Calculated properties

rutile GeO2(001) surface in P42/mnm, 4.3-Å-thick slab
functional: r2SCAN
ionization energy: 7.22 eV

cubic Hg4 Pt1 in Im-3m, substitutional Pd on the Pt site (PdPt), 1 of 5 replaced
functional: PBEsol
density of states within about 0.4 eV of the Fermi level: 0.203 states/eV per atom

trigonal ordered Ga0.25Al0.75N(11-20) surface in P3m1, 7.8-Å-thick slab
functional: PET-OMAD-S (machine-learned potential)
surface energy: 2.22 J/m2

Br3 Cd1 Cl3 Ti1, two-dimensional (2D) nanosheet
functional: HSE03
ionization energy: 7.92 eV

L10 NiCu(110) surface, 10.5-Å-thick slab
functional: PBE
remark: doubtful: it includes the strain energy of another functional's geometry
surface energy: 1.88 J/m2

tetragonal Hg2 In1(100) surface in I4/mmm, 3.7-Å-thick slab
functional: PBEsol
work function: 4.00 eV

rhombohedral ordered AlSe0.5S0.5 in R3m, two-dimensional (2D) nanosheet, 3-layer
functional: PBEsol
remark: doubtful
ionization energy: 5.62 eV

monoclinic As1 Cl2 K4 Na4 P1 in Pm
functional: r2SCAN
lattice constant a: 8.105 Å
lattice constant b: 4.924 Å
lattice constant c: 8.729 Å

cubic ordered BeSe0.75S0.25 in P-43m, neutral S vacancy (VS), 64-atom host supercell
functional: r2SCAN
mean outward shift of the defect site's first shell of neighbours: -0.079 Å
largest shift of a host atom: 0.079 Å

monoclinic Al1 B6 In1 N8 in Cm
functional: PBEsol+D3(BJ)
remark: doubtful: it includes the strain energy of another functional's geometry
energy of formation: -1.05 eV/atom

orthorhombic As3 Ga2 In1(010) surface in Cmc21, 7.1-Å-thick slab
functional: PET-OMAD-S (machine-learned potential)
surface energy: 0.52 J/m2

trigonal Pt1 Se4 Sn1 in P-3m1, substitutional In on the Sn site (InSn), 1 of 4 replaced
functional: PBE+D3(BJ)
lattice constant a: 3.823 Å
lattice constant c: 10.48 Å
mean distance from the doped site to its 6 nearest neighbours: 2.734 Å
change in volume per atom: -1.648 %

trigonal Al1 Ga1 In1 P3 in P3m1, substitutional Ge on the In site (GeIn), 1 of 4 replaced
functional: PBE
remark: doubtful
net spin moment of the cell: 0.362 μB
largest spin moment on one atom: 0.044 μB

trigonal As3 B2 Ga1 in P3m1, substitutional Si on the Ga site (SiGa) (site 2 of 2), 16.7% Si substitution
functional: vdW-DF
density of states within about 0.4 eV of the Fermi level: 0.193 states/eV per atom

monoclinic Ga1 Pb2 Sn2(100) surface in P2/c, 12.2-Å-thick slab
functional: PBEsol
mean distance to the nearest neighbour: 2.862 Å
distance between the film's outermost nuclei: 9.188 Å
shortest distance between two atoms: 2.797 Å

tetragonal As2 Fe2 Sr1(101) surface in I4/mmm, 3.8-Å-thick slab
functional: PBE
ionization energy: 4.42 eV